Computed values

DFT (r2SCAN) run on Al₆C₃N₂ in R3̄m, #166, F-on-C substitution (F(C)) (6-fold site), 1 in 12 (remark: doubtful: a label or description may not fit the structure that was computed) finished: average bond length at the dopant site (6 nearest neighbors) = 2.243 Å
r²SCAN+rVV10 run on Sn₂Sb₂STe₄ in P3̄m1, #164, Hg-on-Sb substitution (Hg(Sb)), 1 in 8 (remark: doubtful) finished: average bond length at the dopant site (6 nearest neighbors) = 3.239 Å
DFT (PBEsol) run on Ti₄Cr₃N₇ in I4mm, #107, Pb-on-Ti substitution (Pb(Ti)) (site 2 of 4), 25% Pb (remark: not the ground state) finished: average bond length at the dopant site (6 nearest neighbors) = 2.564 Å, relative change in volume per atom = 18.42 %
hybrid DFT (HSE06) run on Na2YTlBr6 in R3, Pb substituting for Tl, 1 in 4 (remark: doubtful: a label or description may not fit the structure that was computed) finished: average bond length at the dopant site (6 nearest neighbors) = 3.629 Å